Crystal	Symmetry	System	Method	HSE06+SOC band gap of the bands used [eV]
ordered GaSb$_{0.5}$P$_{0.5}$	I$\bar{4}$2d, no. 122	temperature: 600, bands: hse06, carriers: electrons, doping: 19	r²SCAN's bands fitted to HSE06's (with spin-orbit coupling)	1.54
MgCd2ZnAs4	P21	temperature: 600, bands: hse06, carriers: electrons, doping: 19	r²SCAN's bands fitted to HSE06's (with spin-orbit coupling)	0.80
BiInSe	Pnma, no. 62	temperature: 600, bands: hse06, carriers: electrons, doping: 19	r²SCAN's bands fitted to HSE06's (with spin-orbit coupling)	0.48
BeH$_{2}$	P4$_{2}$/mnm, no. 136	temperature: 300, bands: hse06, carriers: electrons, doping: 19	r²SCAN's bands fitted to HSE06's (with spin-orbit coupling)	4.42
MoSBr	F$\bar{4}$3m, no. 216	temperature: 900, bands: hse06, carriers: electrons, doping: 19	r²SCAN's bands fitted to HSE06's (with spin-orbit coupling)	1.72
ordered Cd$_{0.5}$Zn$_{0.5}$Sb	P2$_{1}$/c, no. 14	temperature: 600, bands: hse06, carriers: holes, doping: 19	r²SCAN's bands fitted to HSE06's (with spin-orbit coupling)	0.47
ordered RbGa$_{0.5}$Al$_{0.5}$Sn$_{2}$	Cc, no. 9	temperature: 600, bands: hse06, carriers: holes, doping: 19	r²SCAN's bands fitted to HSE06's (with spin-orbit coupling)	0.56
AgScTe$_{2}$	C2/m, no. 12	-	r²SCAN's bands fitted to HSE06's (with spin-orbit coupling)	0.70